We ran r²SCAN on an O atom (bonded to 3 Ga; 2.35 Å from the defect) at interstitial H (charge -1; as a hydroxyl; nearest metals Ga at 2.4 Å, Ga at 2.5 Å, Ga at 2.6 Å, Ga at 3.1 Å and Ga at 3.2 Å) in amorphous gallium-zinc oxide (5:1 Ga:Zn) (remark: not checked against measurements; a learned potential made the glass; metals trap two of the electrons; includes a lasting rearrangement of the glass; without the cell's charged background, about 0.2 eV higher per unit of positive charge; with the core hole its sign may differ) and found that its initial-state O 1s binding-energy shift (relative to its element's mean in the defect-free film) is 0.67 eV and its initial-state O 1s binding-energy shift (relative to the same atom without the defect) is -0.10 eV.
We ran DD-PBE0 on HSE06 geometries on a pair made of a C substitutional on N and a Mg substitutional on Al (CN–MgAl) in wurtzite aluminum nitride (charge 0, spin 1, about Cs symmetry, nucleus: N with 4 Al at 1.88 to 1.90 Å, 2.97 Å from the atom with the most spin, mean of 2 alike) (remark: the ground state is unsure) and found that its isotropic ¹⁴N hyperfine coupling a is 3.33 MHz, its axial ¹⁴N hyperfine coupling b (A∥ = a + 2b) is 1.84 MHz and its net spin on the atom (in its Voronoi cell) is 0.063 electrons.
We ran spin-polarized r2SCAN+rVV10 on geometries relaxed without spin on a tetragonal PbTiO3(001) film (space group P4mm) between two short-circuited SrO-terminated SrRuO3(001) electrodes (17 cation planes thick, ending in TiO2, cubic perovskite SrRuO3 strained to fit the film, abrupt single-domain model, with Nb in place of all the outermost cations at its top interface, polarized away from the top interface, reached by spontaneous reversal from the opposite polarity) (remark: the same calculation in HSE06 missed its lab check; sensitive to the k-mesh; carriers spilled into the film in r2SCAN+rVV10, so barriers and fields reflect a pinned band edge, not the interface; electrons in the film probably pin an interface's barrier) and found that its electron barrier (interface that the polarization points away from) is 0.28 eV, its electron barrier (interface that the polarization points toward) is -0.30 eV, its hole barrier (interface that the polarization points away from) is 1.72 eV and its hole barrier (interface that the polarization points toward) is 2.30 eV.
When an ordered monolayer of the sulfonic acid C12H26O3S (R-SO3H → RSO3* + ½ H2, R = dodecyl) on bare Ag(111) substrate is calculated with r2SCAN+rVV10 on rev-vdW-DF2 geometries (remark: this kind of calculation missed its lab check), the packing density with the lowest energy per molecule (out of 3.47, 3.97 and 4.63) is 4.63 molecules/nm².